Within DFT-r2SCAN, Mn3FeCoGe3 in P6322 (remark: doubtful: it includes the strain energy of another functional's geometry) is found to have a mixing energy relative to Mn<sub>3</sub>Fe<sub>2</sub>Ge<sub>3</sub> and Mn<sub>3</sub>Co<sub>2</sub>Ge<sub>3</sub> in the P63/mcm structure of 8.036 meV per atom.